BaMgSn [P4/nmm] / r2SCAN+rVV10 / density 4.74 g/cm³ / energy above competing phases -85 meV/atom / cohesive energy 3.22 eV/atom / states at Fermi level 0.09 per eV per atom
Zr$_{3}$Os$_{2}$Pt [P$\bar{3}$m1, No. 164] / DFT-r2SCAN / density 13.13 g/cm³ / energy above competing phases 147 meV/atom / cohesive energy 7.17 eV/atom / states at Fermi level 0.68 per eV per atom
BaRhH$_{3}$ [Pm$\bar{3}$m, No. 221] / DFT-r2SCAN / density 6.77 g/cm³ / energy above competing phases 67 meV/atom / cohesive energy 3.41 eV/atom / states at Fermi level 0.20 per eV per atom
TlOBr [R$\bar{3}$m, No. 166] / r2SCAN+rVV10 / density 8.14 g/cm³ / energy above competing phases 25 meV/atom / cohesive energy 2.93 eV/atom
RhHg$_{2}$ [P4/mmm, No. 123] / DFT-PBE / density 12.70 g/cm³ / energy above competing phases -17 meV/atom / cohesive energy 2.04 eV/atom / states at Fermi level 0.35 per eV per atom
Sc$_{2}$(CN$_{2}$)$_{3}$ (scandium carbodiimide) [P6$_{3}$22, No. 182] / DFT-r2SCAN / density 2.36 g/cm³ / energy above competing phases -65 meV/atom / cohesive energy 6.28 eV/atom
MoGaB [Cmcm, No. 63] / DFT-r2SCAN / density 8.42 g/cm³ / energy above competing phases 43 meV/atom / cohesive energy 5.20 eV/atom / states at Fermi level 0.23 per eV per atom
Ra3BaAs2 [P-3m1] / DFT-r2SCAN / density 4.63 g/cm³ / cohesive energy 3.02 eV/atom
WMoS$_{4}$ [Cm, No. 8] / r2SCAN+rVV10 / density 6.21 g/cm³ / energy above competing phases 175 meV/atom / cohesive energy 5.23 eV/atom / states at Fermi level 0.35 per eV per atom
orthorhombic lithium indium diselenide / r2SCAN+rVV10 / density 4.48 g/cm³ / energy above competing phases -54 meV/atom / cohesive energy 3.44 eV/atom; vs expt.: density = 4.47 g/cm³ (orthorhombic)
Ta$_{4}$NiSi [I422, No. 97] / DFT (LDA) / density 14.76 g/cm³ / states at Fermi level 0.72 per eV per atom
Li$_{4}$CaAs$_{2}$ [P6$_{3}$/mmc, No. 194] / DFT-r2SCAN / density 2.87 g/cm³ / energy above competing phases 27 meV/atom / cohesive energy 2.99 eV/atom
SrBi$_{2}$Sb$_{2}$O$_{9}$ [I4/mmm, No. 139] / DFT-r2SCAN / density 7.96 g/cm³ / energy above competing phases 57 meV/atom / cohesive energy 4.39 eV/atom
Y3Ru2Si3 [Cmcm] / DFT-r2SCAN / density 5.96 g/cm³ / energy above competing phases -7 meV/atom / cohesive energy 5.78 eV/atom / states at Fermi level 0.38 per eV per atom
Cs$_{2}$Na$_{2}$BeP$_{2}$ [R$\bar{3}$m, No. 166] / DFT-r2SCAN / density 2.77 g/cm³ / energy above competing phases 72 meV/atom / cohesive energy 2.46 eV/atom
Na$_{3}$AsS$_{4}$ (sodium thioarsenate) [Pmn2$_{1}$, No. 31] / DFT-r2SCAN / density 2.09 g/cm³ / energy above competing phases 52 meV/atom / cohesive energy 3.11 eV/atom
Li$_{2}$BeSiTe$_{4}$ [Pc, No. 7] / DFT-r2SCAN / density 4.21 g/cm³ / cohesive energy 3.19 eV/atom
LaInGeO [P4/nmm, No. 129] / DFT-r2SCAN / density 6.63 g/cm³ / cohesive energy 5.01 eV/atom / states at Fermi level 0.13 per eV per atom
Li$_{2}$(N$_{3}$)Cl [C2/m, No. 12] / DFT-r2SCAN / density 1.89 g/cm³ / energy above competing phases 46 meV/atom
Na$_{2}$CuSb [Cmcm, No. 63] / r2SCAN+rVV10 / density 4.01 g/cm³ / energy above competing phases 37 meV/atom / cohesive energy 2.65 eV/atom
MgTiIr$_{2}$ [Fm$\bar{3}$m, No. 225] / DFT-r2SCAN / density 13.02 g/cm³ / cohesive energy 6.02 eV/atom
Sr$_{4}$Al$_{6}$O$_{13}$ [I$\bar{4}$3m, No. 217] / r2SCAN+rVV10 / density 3.24 g/cm³ / energy above competing phases 53 meV/atom / cohesive energy 6.21 eV/atom
LuCoGe3 [Cmmm] / DFT-r2SCAN / density 8.67 g/cm³ / cohesive energy 4.57 eV/atom / states at Fermi level 0.498 per eV per atom
Pd$_{2}$Hg [I4$_{1}$/amd, No. 141] / r2SCAN+rVV10 / density 14.04 g/cm³ / cohesive energy 3.42 eV/atom / states at Fermi level 0.42 per eV per atom